DFT results

[DFT (r2SCAN)] Pt₇Cu₃ (space group C2/m): mean Bader charge (Pt) = -0.20 e, mean Bader charge (Cu) = 0.46 e
[DFT (r2SCAN)] La₄CoInTe (space group Cmcm): plasma frequency = 2.23 eV, rms Fermi velocity = 2.93 ×10⁵ m/s, resistivity times mean free path = 31.1 ×10⁻¹⁶ Ω m², lowest plasma frequency = 1.84 eV, highest plasma frequency = 2.56 eV, resistivity times mean free path along best axis = 24.8 ×10⁻¹⁶ Ω m²